DFT results

1. monoclinic Cu$_{5}$Cs$_{3}$O$_{4}$ [P2$_{1}$/c, no. 14]: DFT (r2SCAN) electrons per atom (filled shells, Cs 5p) 5.9, band centre from the valence band top (filled shells, Cs 5p) -8.78 eV, electrons per atom (filled shells, Cu 3d) 9.6, band centre from the valence band top (filled shells, Cu 3d) -1.86 eV, electrons per atom (filled shells, O 2p) 5.2, band centre from the valence band top (filled shells, O 2p) -3.92 eV
2. triclinic C$_{16}$H$_{11}$NO$_{2}$ [P$\bar{1}$, no. 2]: r2SCAN+rVV10 electrons per atom (filled shells, N 2p) 3.5, band centre from the valence band top (filled shells, N 2p) -6.21 eV
3. orthorhombic ZrRb$_{2}$S$_{3}$ [Cmcm, no. 63]: r2SCAN+rVV10 electrons per atom (filled shells, Rb 4p) 6.0, band centre from the valence band top (filled shells, Rb 4p) -10.36 eV, electrons per atom (filled shells, Zr 4d) 2.7, electrons per atom (filled shells, S 3p) 4.9, band centre from the valence band top (filled shells, S 3p) -1.61 eV
4. SrCrF4 [C2/c]: r2SCAN+U electrons per atom (filled shells, Cr 3d) 4.3, band centre from the valence band top (filled shells, Cr 3d) -1.17 eV, electrons per atom (filled shells, F 2p) 5.7, band centre from the valence band top (filled shells, F 2p) -5.24 eV
5. monoclinic IrTiTe$_{4}$ [P2/m, no. 10]: r2SCAN+rVV10 electrons per atom (filled shells, Te 5p) 4.2, band centre from the Fermi level (filled shells, Te 5p) -3.16 eV
6. tetragonal Pt$_{2}$CeGeSi [P4/nmm, no. 129]: DFT (r2SCAN) electrons per atom (filled shells, Ge 4s) 1.4, band centre from the Fermi level (filled shells, Ge 4s) -9.16 eV, electrons per atom (filled shells, Ge 4p) 2.7, band centre from the Fermi level (filled shells, Ge 4p) -3.92 eV, electrons per atom (filled shells, Si 3p) 2.8, band centre from the Fermi level (filled shells, Si 3p) -4.07 eV
7. monoclinic C$_{12}$H$_{14}$N$_{4}$O$_{4}$Zn [C2/c, no. 15]: r2SCAN+rVV10 electrons per atom (filled shells, N 2p) 3.4, band centre from the valence band top (filled shells, N 2p) -4.85 eV, electrons per atom (filled shells, H 1s) 0.7, band centre from the valence band top (filled shells, H 1s) -5.84 eV
8. orthorhombic Ag$_{6}$MgCa$_{5}$ [Immm, no. 71]: DFT (r2SCAN) electrons per atom (filled shells, Ag 4d) 9.9, band centre from the Fermi level (filled shells, Ag 4d) -5.08 eV
9. cubic Zn$_{2}$PtZr [F$\bar{4}$3m, no. 216]: DFT (r2SCAN) electrons per atom (filled shells, Zr 4d) 3.7, band centre from the Fermi level (filled shells, Zr 4d) -2.37 eV, electrons per atom (filled shells, Pt 5d) 9.0, band centre from the Fermi level (filled shells, Pt 5d) -3.60 eV, electrons per atom (filled shells, Zn 3d) 10, band centre from the Fermi level (filled shells, Zn 3d) -7.38 eV
10. monoclinic MoO$_{3}$ [Pc, no. 7]: DFT (r2SCAN) electrons per atom (filled shells, Mo 4d) 3.3, band centre from the valence band top (filled shells, Mo 4d) -4.16 eV, electrons per atom (filled shells, O 2p) 4.7, band centre from the valence band top (filled shells, O 2p) -2.45 eV
11. tetragonal TaOF$_{3}$ [P4$_{2}$/mnm, no. 136]: r2SCAN+rVV10 electrons per atom (filled shells, Ta 5d) 2.1, band centre from the valence band top (filled shells, Ta 5d) -3.82 eV, electrons per atom (filled shells, O 2p) 4.9, band centre from the valence band top (filled shells, O 2p) -1.31 eV, electrons per atom (filled shells, F 2p) 5.5, band centre from the valence band top (filled shells, F 2p) -3.13 eV
12. orthorhombic Ag$_{5}$AsO$_{4}$F$_{2}$ [Amm2, no. 38]: DFT (r2SCAN) electrons per atom (filled shells, O 2p) 5.0, band centre from the valence band top (filled shells, O 2p) -3.95 eV, electrons per atom (filled shells, F 2p) 5.7, band centre from the valence band top (filled shells, F 2p) -3.96 eV
13. tetragonal BiIn$_{8}$ [I4/mmm, no. 139]: DFT (r2SCAN) electrons per atom (filled shells, In 5s) 1.3, band centre from the Fermi level (filled shells, In 5s) -4.53 eV, electrons per atom (filled shells, In 5p) 1.7, band centre from the Fermi level (filled shells, In 5p) -3.53 eV, electrons per atom (filled shells, Bi 6s) 1.8, band centre from the Fermi level (filled shells, Bi 6s) -10.68 eV
14. tetragonal Os$_{2}$KRbO$_{8}$ [I$\bar{4}$m2, no. 119]: DFT (r2SCAN) electrons per atom (filled shells, O 2p) 4.7, band centre from the valence band top (filled shells, O 2p) -5.03 eV
15. orthorhombic GaPt$_{5}$Fe$_{2}$ [Pbam, no. 55]: DFT (r2SCAN) electrons per atom (filled shells, Ga 4p) 2.5, band centre from the Fermi level (filled shells, Ga 4p) -4.95 eV
16. orthorhombic C$_{10}$H$_{10}$N$_{4}$O$_{6}$ [Fdd2, no. 43]: r2SCAN+rVV10 electrons per atom (filled shells, C 2p) 2.7, band centre from the valence band top (filled shells, C 2p) -5.23 eV, electrons per atom (filled shells, H 1s) 0.6, band centre from the valence band top (filled shells, H 1s) -6.49 eV, electrons per atom (filled shells, O 2p) 4.5, band centre from the valence band top (filled shells, O 2p) -2.84 eV
17. Zr3Zn3O [Fd-3m]: DFT (r2SCAN) electrons per atom (filled shells, Zr 4d) 3.2, band centre from the Fermi level (filled shells, Zr 4d) -2.00 eV, electrons per atom (filled shells, Zn 3d) 9.9, band centre from the Fermi level (filled shells, Zn 3d) -7.33 eV, electrons per atom (filled shells, O 2p) 4.8, band centre from the Fermi level (filled shells, O 2p) -7.31 eV
18. Sr2CaPt [Pnma]: DFT (r2SCAN) electrons per atom (filled shells, Pt 5d) 9.6, band centre from the Fermi level (filled shells, Pt 5d) -2.91 eV
19. monoclinic Ti$_{5}$LaSr$_{4}$O$_{15}$ [C2/m, no. 12]: r2SCAN+U electrons per atom (filled shells, O 2p) 5.0, band centre from the Fermi level (filled shells, O 2p) -5.23 eV
20. LiLaMg11 [C2/m]: DFT (r2SCAN) electrons per atom (filled shells, La 5d) 3.1, band centre from the Fermi level (filled shells, La 5d) -1.14 eV, electrons per atom (filled shells, La 4f) 0.1, band centre from the Fermi level (filled shells, La 4f) -0.84 eV
21. monoclinic K$_{3}$AlP$_{2}$O$_{8}$ [C2/m, no. 12]: DFT (r2SCAN) electrons per atom (filled shells, O 2p) 5.1, band centre from the valence band top (filled shells, O 2p) -2.70 eV
22. monoclinic InIr$_{2}$Ti$_{6}$ [C2/m, no. 12]: DFT (r2SCAN) electrons per atom (filled shells, In 5p) 2.7, band centre from the Fermi level (filled shells, In 5p) -2.95 eV
23. orthorhombic PaCuTlS$_{3}$ [Cmcm, no. 63]: DFT (r2SCAN) electrons per atom (filled shells, Tl 6s) 1.9, band centre from the valence band top (filled shells, Tl 6s) -5.68 eV, electrons per atom (filled shells, Tl 6p) 0.8, electrons per atom (filled shells, Cu 3d) 9.7, band centre from the valence band top (filled shells, Cu 3d) -3.07 eV, electrons per atom (filled shells, Pa 6d) 2.5
24. orthorhombic Ti$_{3}$ZrSb$_{2}$ [Pmc2$_{1}$, no. 26]: DFT (r2SCAN) electrons per atom (filled shells, Sb 5p) 3.7, band centre from the Fermi level (filled shells, Sb 5p) -3.96 eV
25. tetragonal Ga$_{2}$Cu$_{4}$MnMg [P4/mmm, no. 123]: DFT (r2SCAN) electrons per atom (filled shells, Ga 4p) 3.2, band centre from the Fermi level (filled shells, Ga 4p) -3.61 eV
26. monoclinic Sb$_{2}$OSe$_{2}$ [C2/m, no. 12]: r2SCAN+rVV10 electrons per atom (filled shells, Sb 5s) 1.8, band centre from the valence band top (filled shells, Sb 5s) -7.60 eV, electrons per atom (filled shells, Sb 5p) 2.0, band centre from the valence band top (filled shells, Sb 5p) -3.30 eV, electrons per atom (filled shells, O 2p) 5.0, band centre from the valence band top (filled shells, O 2p) -3.93 eV
27. rhombohedral Cd$_{2}$KAtO$_{6}$ [R3, no. 146]: DFT (r2SCAN) electrons per atom (filled shells, O 2p) 5.0, band centre from the valence band top (filled shells, O 2p) -1.89 eV
28. Mg8Ir2Ag [C2/m]: DFT (r2SCAN) electrons per atom (filled shells, Ir 5d) 8.8, band centre from the Fermi level (filled shells, Ir 5d) -2.23 eV, electrons per atom (filled shells, Ag 4d) 9.9, band centre from the Fermi level (filled shells, Ag 4d) -5.24 eV
29. Ca2Ag2Si [Immm]: DFT (r2SCAN) electrons per atom (filled shells, Ag 4d) 9.8, band centre from the Fermi level (filled shells, Ag 4d) -5.57 eV, electrons per atom (filled shells, Si 3p) 4.0, band centre from the Fermi level (filled shells, Si 3p) -2.44 eV
30. Sc3Co2Ga9 [Immm]: DFT (r2SCAN) electrons per atom (filled shells, Ga 4p) 2.3, band centre from the Fermi level (filled shells, Ga 4p) -3.98 eV
31. orthorhombic PuSeI [Pmmn, no. 59]: r2SCAN+rVV10 electrons per atom (filled shells, Pu 6d) 2.0, electrons per atom (filled shells, Pu 5f) 5.3, band centre from the valence band top (filled shells, Pu 5f) -0.69 eV, electrons per atom (filled shells, Se 4p) 4.4, band centre from the valence band top (filled shells, Se 4p) -2.51 eV, electrons per atom (filled shells, I 5p) 5.2
32. tetragonal Ru$_{2}$CuO$_{6}$ [P4$_{2}$/mnm, no. 136]: r2SCAN+U electrons per atom (filled shells, Cu 3d) 9.2, band centre from the Fermi level (filled shells, Cu 3d) -3.87 eV, electrons per atom (filled shells, Ru 4d) 5.7, band centre from the Fermi level (filled shells, Ru 4d) -4.15 eV, electrons per atom (filled shells, O 2p) 4.8, band centre from the Fermi level (filled shells, O 2p) -4.21 eV